Simulation summary

| compound | symmetry | functional | result |
|---|---|---|---|
| FePaV2O8 | Cm | r2SCAN+U | hole effective mass along a 2.7 mₑ; b-axis hole effective mass 3.1 mₑ |
| RbK2CdF5 | Immm | r2SCAN | hole effective mass along a 0.66 mₑ; b-axis hole effective mass 19 mₑ |
| KGeH2F8 | P-1, no. 2 | r2SCAN | m*_h (10° off [1−1−1]) 23 mₑ; m*_h (13° off [1−11]) 38 mₑ |
| LiAg2AsSe4 | I-4, no. 82 | r2SCAN+rVV10 | effective hole mass parallel to the ab plane 1.0 mₑ; c-axis hole mass m_h,c 0.76 mₑ |
| Na4PdGeO6 | C2, no. 5 | r2SCAN | m_h at 7° to [100] 5.2 mₑ; b-axis hole effective mass 5.5 mₑ; hole effective mass m_h* at 7° from the (001) normal 12 mₑ |
| PbCuVO4(OH) | Pnma | r2SCAN | c-axis hole mass m_h,c 4.9 mₑ; b-axis hole effective mass 6.3 mₑ; hole effective mass along a 7.1 mₑ |
| KCr3S3 | P63/m | r2SCAN | c-axis hole mass m_h,c 2.7 mₑ |
| BaNpTiO6 | P-31c, no. 163 | r2SCAN | c-axis hole mass m_h,c 24 mₑ |
| ordered Na0.5Li1.5Si3 | Pnma, no. 62 | r2SCAN | hole effective mass along a 0.32 mₑ; c-axis hole mass m_h,c 0.55 mₑ; b-axis hole effective mass 1.5 mₑ |
| BiScO3 | C2/c, no. 15 | r2SCAN | b-axis hole effective mass 2.8 mₑ; effective hole mass along a direction tilted 15° from the normal to the b–c plane 3.0 mₑ; hole effective mass m_h* at 15° from [001] 4.1 mₑ |
| Ca5In2P6 | Pbam, no. 55 | r2SCAN | c-axis hole mass m_h,c 0.25 mₑ; b-axis hole effective mass 1.6 mₑ; hole effective mass along a 28 mₑ |
| Rb2Cr2GeSe6 | C2/m, no. 12 | r2SCAN+rVV10 | hole effective mass along a 0.55 mₑ; b-axis hole effective mass 0.73 mₑ; out-of-plane hole effective mass (⊥ ab) 34 mₑ |
| LiYSeS | R3m | r2SCAN | effective hole mass parallel to the ab plane 1.5 mₑ; c-axis hole mass m_h,c 0.59 mₑ |
| C11H19NO6 | P-1, no. 2 | r2SCAN+rVV10 | m*_h (16° off [011]) 3.3 mₑ; m*_h (9° off [01−1]) 7.5 mₑ |
| MgFe2F6 | Pnnm | r2SCAN+U | b-axis hole effective mass 23 mₑ |
| Cs4SBrF | P21/m, no. 11 | r2SCAN+rVV10 | b-axis hole effective mass 12 mₑ; hole effective mass along a 27 mₑ |
| CaTi4(AsO4)6 | R-3, no. 148 | r2SCAN | effective hole mass parallel to the ab plane 31 mₑ; c-axis hole mass m_h,c 15 mₑ |
| ZnFeSnO4 | P4122, no. 91 | r2SCAN+U | effective hole mass parallel to the ab plane 8.0 mₑ; c-axis hole mass m_h,c 4.8 mₑ |
| RhAsO4 | I41md, no. 109 | r2SCAN | effective hole mass parallel to the ab plane 2.5 mₑ; c-axis hole mass m_h,c 3.0 mₑ |
| AgBi(CO3)2 | C2/c | r2SCAN | m*_h (19° off [101]) 1.6 mₑ; hole effective mass along [10−1] 10 mₑ; b-axis hole effective mass 23 mₑ |
| Cs2AgZn2F7 | I4/mmm | r2SCAN | effective hole mass parallel to the ab plane 20 mₑ |
| Sr3TeO6 | R-3, no. 148 | r2SCAN | effective hole mass parallel to the ab plane 2.6 mₑ; c-axis hole mass m_h,c 3.1 mₑ |
| YTa3O9 | P1, no. 1 | r2SCAN | hole effective mass m_h* at 16° from [001] 5.8 mₑ; effective mass of holes at 10° to the b-axis 7.4 mₑ; effective hole mass along a direction tilted 9° from the normal to the b–c plane 12 mₑ |
| RaPt2S4 | P21/m, no. 11 | r2SCAN | m_h at 2° to [100] 1.3 mₑ; b-axis hole effective mass 2.0 mₑ; hole effective mass m_h* at 2° from the (001) normal 2.3 mₑ |
| Sm2DyErN4 | P2/m, no. 10 | r2SCAN | b-axis hole effective mass 0.46 mₑ; effective hole mass along a direction tilted 9° from the normal to the b–c plane 0.49 mₑ; hole effective mass m_h* at 9° from [001] 0.50 mₑ |
| Rb3AuO | P63/mmc, no. 194 | r2SCAN+rVV10 | effective hole mass parallel to the ab plane 39 mₑ; c-axis hole mass m_h,c 2.4 mₑ |
| CaFeO2Cl | C2/m, no. 12 | r2SCAN+U | b-axis hole effective mass 16 mₑ; m_h at 3° to [100] 27 mₑ |
| Ce3As2N2 | C2/m | r2SCAN | hole effective mass m_h* at 15° from [001] 0.64 mₑ; b-axis hole effective mass 1.8 mₑ; effective hole mass along a direction tilted 15° from the normal to the b–c plane 2.4 mₑ |
| Rb2Ag3Cl5 | C2/m, no. 12 | r2SCAN+rVV10 | c-axis hole mass m_h,c 0.89 mₑ; b-axis hole effective mass 16 mₑ |
| Li2BaGeSe2S2 | C2, no. 5 | r2SCAN | hole effective mass m_h* at 6° from the (001) normal 0.72 mₑ; b-axis hole effective mass 0.82 mₑ; m_h at 6° to [100] 2.0 mₑ |
| BiTeBr | P63mc | r2SCAN+rVV10 | effective hole mass parallel to the ab plane 1.0 mₑ; c-axis hole mass m_h,c 0.64 mₑ |
| RbNaB2Cl8 | R-3m, no. 166 | r2SCAN+rVV10 | effective hole mass parallel to the ab plane 4.5 mₑ; c-axis hole mass m_h,c 4.8 mₑ |